{"formula": "BPS2Se2", "sg": "P1", "xc": "r2SCAN+rVV10", "density [g/cm³]": 3.54, "cohesive energy [eV/atom]": 3.81}
{"formula": "Cl2PtS6", "sg": "P21/c", "xc": "vdW-DF3-opt2", "computed band gap [eV]": 1.6}
{"formula": "substitutional carbon complex occupying B(0,0), B(1,-1), B(1,1), N(0,-1), N(0,0) and N(1,1) in hexagonal boron nitride strained by (+1, 0)%", "xc": "PBE", "zero-phonon line [eV]": 1.846, "Huang-Rhys factor S": 1.56, "Stark dipole [D]": 12.4, "triplet above the ground state [eV]": 1.55}
{"formula": "brownmillerite dicalcium aluminate", "xc": "NEVPT2", "energy of Cr³⁺'s ⁴T2 band [eV]": 2.21, "energy of Cr³⁺'s ⁴T1(F) band [eV]": 3.34}
{"formula": "Ba3AuH5 (barium gold hydride)", "sg": "P-6m2", "xc": "r2SCAN meta-GGA", "energy of formation [eV/atom]": -0.6}
{"formula": "H2N–Si(NH)–CH2–Si–OH dimer under +0.5% strain", "xc": "DFT (PBE)", "strain and crowding energy [eV per dimer]": 1.09, "ionisation energy [eV]": 3.25}
{"formula": "NaBaH3 (sodium barium hydride)", "sg": "R-3c", "case": "element: H, temperature: 600, vacancies: 2", "xc": "PET-MAD corrected by r2SCAN, by classical dynamics", "remark": "the mean slope of a curved Arrhenius plot", "activation energy of H's diffusion with 2% of its sites empty, in dynamics under a potential corrected by DFT [eV]": 0.24}
{"formula": "BaPb3", "sg": "Pm-3m", "xc": "DFT (PBE)", "energy of formation [eV/atom]": -0.4, "experiment": "BaPb3 (R-3m): formation enthalpy -176 kJ/mol"}
{"formula": "Ba in 6 nm of Ga23In13N36", "xc": "HSE06 configuration-coordinate curves, with band edges from PBE+U shifted to HSE06", "barrier to electron capture [eV]": 0.0953}
{"formula": "silver deposited on the (100) surface of palladium at 425 K and 100 monolayers per second", "xc": "PBE hop and exchange barriers with kinetic Monte Carlo", "atoms swapped into the seed [%]": 0.0}
{"formula": "S2SrTl2Xe", "sg": "P-3m1", "xc": "rev-vdW-DF2", "volume [Å³/atom]": 35}
{"formula": "Fe2AlSi3 (iron aluminum silicide)", "sg": "P4/nmm", "xc": "r2SCAN meta-GGA", "net moment [μB/atom]": 0.0}
{"formula": "Me2BCl at 150 °C", "xc": "B3LYP-D3(BJ)", "reaction energy on oxide [eV]": -0.49}
{"formula": "Ba2ClCuO2", "sg": "R-3m", "xc": "r2SCAN+rVV10", "computed band gap [eV]": 2.5}
{"formula": "NaAgH2 (sodium silver hydride)", "sg": "I-42d", "xc": "r2SCAN meta-GGA", "computed band gap [eV]": 2.4}
{"formula": "4H-SiC with gallium doping of 10^17 cm⁻³ for a growth temperature of 1425 °C and an anion share of 0.8", "xc": "r2SCAN", "log10 of the holes per cm³": 16.60}